Calculated properties

| compound | space group | system | method | remark | result |
|---|---|---|---|---|---|
| Mg₂AgB₃ | P3̄m1, no. 164 | - | DFT (r2SCAN) | - | net magnetic moment μ 0.00 μB per atom |
| CsB₂As₄ | I222, no. 23 | - | hybrid DFT (HSE06) | - | cell volume per atom 29.7 Å3/atom |
| Ru2TaIn | Fm-3m | temperature: 300 | Boltzmann equation in r²SCAN+rVV10 | without scattering by electrons | average lattice thermal conductivity at 300 K (r2SCAN+rVV10) 24.2 W m-1 K-1; 300 K lattice thermal conductivity (LTC) in the lowest-κ direction from r2SCAN Boltzmann transport calculations 24.19 W m-1 K-1; ratio of maximum to minimum directional lattice thermal conductivity at 300 K from the Boltzmann transport equation with the r2SCAN functional 1.00 |
| TlAg₂Ga₃Al₄S₁₂ | P2₁, no. 4 | - | hybrid DFT (HSE06) | - | calculated Eg^dir 3.65 eV |
| TaMoRe2 | Fm-3m | - | DFT (r2SCAN) | - | shear modulus G 148 GPa; modulus of elasticity in tension 384 GPa |
| Pb₂LuTaO₆ | R3, no. 146 | - | DFT (r2SCAN) | - | calculated Eg^dir 3.46 eV |
| K2CdSiSe4 | Pca21 | - | r²SCAN+rVV10 | - | cell volume per atom 28.7 Å3/atom |
| GeSiO₄ | P2/c, no. 13 | - | hybrid DFT (HSE06) | - | calculated VBM–CBM gap 5.47 eV |